Within DD-r²SCAN + one-dimensional multiphonon theory with HSE06 coupling, Te on O's site in monoclinic HfO2 in P21/c (on the O site with 4 Hf neighbours at a mean 2.20 Å, net spin 0 μB at charge +4 and 1 μB at charge +3) (remark: it has rearranged away from the named sites; one charge is never the lowest (negative U); an unsure charge correction; from an extrapolated curve; other routes probably dominate; such values missed their lab check badly, and real capture can be far faster) is found to have a direct multiphonon capture cross-section at 300 K (electron capture at charge +4) of 5.4e-21 cm².